Computed values

At the HSEsol level, SrMgZn2 (space group Amm2) shows a calculated band gap Eg of 0.0 eV. According to PBEsol, beta-TaNO (+0.8% isotropic strain within the (010) plane) has an elastic strain energy of 2.130 meV atom⁻¹ and a mean biaxial stress (tension positive) of 4.016 GPa.